NiCp2 adsorbed on Ir(111), with a quarter layer of O in fcc hollows (2×2), coverage 0.98 per nm², intact by vdW-DF2 (remark: partly dissociated, with a bond stretched by over 18%) → closest bonding distance of adsorbate Ni to surface O 1.97 Å